r2SCAN run on RuIrAgCu [P3m1] finished: density of electronic states g(E) within roughly 0.2 eV on either side of the Fermi level = 0.770 states/eV per atom, mean Fermi speed = 4.711 10⁵ m/s
PBEsol run on monoclinic NiPt3Ti4Si8 [Pm, #6], uniaxial strain ∥ [001]: +2% finished: density of electronic states g(E) within roughly 0.4 eV on either side of the Fermi level = 0.595 states/eV per atom
PBEsol run on tetragonal NiSi [P4/mmm, #123] finished: density of electronic states g(E) within roughly 0.4 eV on either side of the Fermi level = 0.326 states/eV per atom
rSCAN run on Sr2InVO6 [P4/mmm], on the lattice of Ba2InVO6 finished: density of electronic states g(E) within roughly 0.2 eV on either side of the Fermi level = 0.083 states/eV per atom